r2SCAN meta-GGA gives Ge2Si (space group Imma) a calculated density of 4.40 g/cm^3, a signed distance to the hull of all other phases (positive above) of 7 meV per atom and an E_coh of 4.13 eV/atom.

r²SCAN+rVV10 predicts that In4Se5S (space group I-4m2) has a calculated density of 5.58 g/cm^3, a signed distance to the hull of all other phases (positive above) of 3 meV per atom and an E_coh of 3.41 eV/atom.

r2SCAN meta-GGA gives Pd2Cu8Be9Pb (space group P4/nmm) a calculated density of 7.45 g/cm^3, an E_coh of 3.97 eV/atom and a Fermi-level density of states of 0.247 per eV per atom.

r²SCAN+rVV10 predicts that Heusler Ru2HfSn has a calculated density of 12.76 g/cm^3, a signed distance to the hull of all other phases (positive above) of -161 meV per atom and an E_coh of 6.59 eV/atom.

r2SCAN meta-GGA predicts that CaNbF6 (space group R-3m) has a calculated density of 2.71 g/cm^3, a signed distance to the hull of all other phases (positive above) of 28 meV per atom and an E_coh of 5.35 eV/atom.

r2SCAN meta-GGA predicts that NaBa2Sm3Ag2O10 (space group Amm2) has a calculated density of 7.10 g/cm^3 and a signed distance to the hull of all other phases (positive above) of 16 meV per atom.

r²SCAN+rVV10 predicts that GaCH3Te (space group P312) has a calculated density of 3.68 g/cm^3, a signed distance to the hull of all other phases (positive above) of 19 meV per atom and an E_coh of 3.65 eV/atom.

r2SCAN meta-GGA predicts that U3Hf6P10 (space group P1) has a calculated density of 9.07 g/cm^3, an E_coh of 5.98 eV/atom and a Fermi-level density of states of 0.408 per eV per atom.

r2SCAN meta-GGA predicts that monoclinic gallium sesquioxide has a calculated density of 5.93 g/cm^3, a signed distance to the hull of all other phases (positive above) of -335 meV per atom and an E_coh of 4.93 eV/atom. In experiments on Ga2O3 (C2/m), the density is 5.9 g/cm³ (β) and the cohesive energy is 4.9031 eV per atom (β, monoclinic, 0 K).

r2SCAN meta-GGA predicts that AgCuF3 (space group Pnma) has a calculated density of 6.08 g/cm^3, a signed distance to the hull of all other phases (positive above) of -4 meV per atom and an E_coh of 3.44 eV/atom.

r2SCAN meta-GGA gives Zr36Cd15In3N19 (space group P-6m2) a calculated density of 7.32 g/cm^3, a signed distance to the hull of all other phases (positive above) of 49 meV per atom, an E_coh of 5.46 eV/atom and a Fermi-level density of states of 0.34 per eV per atom.

r2SCAN meta-GGA gives Ac2SbN (space group P21/m) a calculated density of 8.08 g/cm^3, a signed distance to the hull of all other phases (positive above) of -63 meV per atom and an E_coh of 5.06 eV/atom.